Calculated properties

Crystal	Method	Remark	Result
AlInN$_2$(100) [wurtzite (11-20)] with a BiOI(001) overlayer	r²SCAN+rVV10	-	work of separation 0.448 J m⁻²; minimum interfacial distance 3.01 Å; dipole-induced potential shift at the interface -1.08 eV
GdSb(100) with an Al(100) overlayer	r²SCAN+rVV10	-	work of separation 1.18 J m⁻²; minimum interfacial distance 2.94 Å; Φ(Al) − Φ(GdSb) 0.206 eV
P6/mmm TaB2(10-11) on Pbcn AlTaO4(001)	r²SCAN+rVV10	this method failed a lab check: work of separation	work of separation 1.07 J m⁻²
ZrSi$_2$(021) with a LaCu$_2$(0001) overlayer	r²SCAN+rVV10	-	work of separation 2.92 J m⁻²; minimum interfacial distance 2.23 Å; Φ(LaCu$_2$) − Φ(ZrSi$_2$) -0.586 eV
Ti$_2$GaC(0001) with a Pt(111) overlayer	r²SCAN+rVV10	-	work of separation 6.28 J m⁻²; minimum interfacial distance 2.46 Å; Φ(Pt) − Φ(Ti$_2$GaC) 0.957 eV
InP(110) with a Mg$_3$Sb$_2$(10-11) overlayer	r²SCAN+rVV10	-	work of separation 0.623 J m⁻²; minimum interfacial distance 2.50 Å; dipole-induced potential shift at the interface -1.04 eV
Fm-3m Ag(100) on Cc Cu2SiSe3(010)	r²SCAN+rVV10	this method failed a lab check: work of separation	work of separation 1.07 J m⁻²
Ga$_2$AsP(112) [zincblende (110)] with a SiC(110) [F-43m] overlayer	r²SCAN+rVV10	-	work of separation 2.13 J m⁻²; minimum interfacial distance 1.92 Å; dipole-induced potential shift at the interface 0.210 eV
SnO$_2$(100) with a SrRuO$_3$(100) overlayer	r²SCAN+rVV10	this method failed a lab check: work of separation	work of separation 2.16 J m⁻²
NiMnSb(110) with a Li(110) overlayer	r²SCAN+rVV10	-	work of separation 1.86 J m⁻²; minimum interfacial distance 2.48 Å; Φ(Li) − Φ(NiMnSb) -1.14 eV
P-3m1 BaMg2As2(0001) on P4mm BaTiO3(210)	r²SCAN+rVV10	-	work of separation 1.33 J m⁻²; minimum interfacial distance 1.91 Å; dipole-induced potential shift at the interface 0.471 eV
P6/mmm YB2(10-11) on P63/mmc WS2(0001)	r²SCAN+rVV10	this method failed a lab check: work of separation	work of separation 0.780 J m⁻²